Simulation summary

hexagonal manganese telluride (P6_3/mmc, No. 194), Sb_Te defect, substitution level 1/16
functional: LDA
lattice parameter a: 4.006 angstrom
c-axis length: 5.140 angstrom
⟨dNN⟩ (dopant site, 6-fold coordination): 2.647 angstrom
relative change in volume per atom: -2.583 %

trigonal Sn2S3Te (P3m1, No. 156), As_S defect (site 2 of 3), substitution level 1/12
functional: r2SCAN
density of states within about 0.4 eV of the Fermi energy: 0.280 states/eV per atom

NaBi, (110) film, about 12 Å thick ({100} on the underlying cubic axes), with Cd for the outermost Na
functional: PBEsol
mean NN distance: 3.350 angstrom
vertical height h between the lowest and highest atoms: 9.590 angstrom
distance from a substituted site to the nearest host atom in the film: 3.328 angstrom

Pd7Se2 (P21/c), (010) surface, 8.0 Å film
functional: LDA
density of states within about 0.2 eV of the Fermi energy: 0.682 states/eV per atom

trigonal Pt3Se4Te2 (P3m1, No. 156), ultrathin sheet, 1 layer thick
functional: PBE+D3(BJ)
remark: doubtful
E_vac − EF: 4.73 eV

trigonal NbTaCN (P3m1, No. 156), Se_N defect, 25% Se substitution
functional: LDA
remark: doubtful: the average over energy may be far from the value at the Fermi level itself, and can even change the other way
density of states within about 0.4 eV of the Fermi energy: 0.458 states/eV per atom

SiSn (F-43m)
functional: PBE
calculated E_gap: 0.38 eV

monoclinic AlGaInN3 (P2_1, No. 4)
functional: LDA
lattice parameter a: 5.618 angstrom
cell length b: 5.237 angstrom
c-axis length: 5.624 angstrom
ρ: 5.868 g/cm³
mean NN distance: 1.931 angstrom
cell angle beta (conventional cell): 119.9 °

orthorhombic Al2Ni2Co (Imm2, No. 44)
functional: PBE
density of states within about 0.2 eV of the Fermi energy: 0.954 states/eV per atom

alpha-gallium
functional: optB88-vdW
density of states within about 0.4 eV of the Fermi energy: 0.255 states/eV per atom

trigonal MoWCSi (P3m1, No. 156), Va_C^{×} defect, 36-site supercell
functional: PBEsol
density of states within about 0.4 eV of the Fermi energy: 0.518 states/eV per atom

zinc blende aluminum antimonide
functional: GLLB-SC
calculated E_gap: 2.04 eV
observed: band gap 1.62 eV (300 K)

orthorhombic zirconium titanate (Pmma, No. 51), Nb_Ti defect, substitution level 1/8
functional: PBEsol
remark: doubtful
net spin magnetic moment per cell: 0.104 μB
maximum atom-resolved spin moment: 0.014 μB

orthorhombic Ga4CaBaO8 (Imm2, No. 44), Cl_O defect (site 1 of 3), 12.5% Cl substitution
functional: PBEsol
calculated widest gap in the density of states around EF: 2.664 eV
calculated ε(lowest unoccupied) − ε(highest occupied): 0.000 eV

orthorhombic ZrYB4 (Immm, No. 71)
functional: PBEsol
density of states within about 0.4 eV of the Fermi energy: 0.217 states/eV per atom

monoclinic CdMgI4 (C2/m, No. 12)
functional: LDA
remark: doubtful: it includes the strain energy of another functional's geometry
formation energy: -1.17 eV atom⁻¹